According to r2SCAN+U, Mn$_2$SrO$_8$ in Fddd has a shear modulus μ of 15 GPa and a Young's modulus (Y) of 41 GPa.
At the r²SCAN level, Ir$_8$Ru$_3$Hf$_3$CsSb$_2$ in P4/mmm (remark: the magnetic order is undecided) shows a largest atomic magnetic moment of 0.27 Bohr magnetons, a saturation magnetisation μ_0M_s of 0.00 T, an unsigned degree of spin polarisation at E$_F$ of 0.00 % and a ferromagnetic stabilization energy relative to the lowest competing magnetic order of -2 meV per magnetic atom.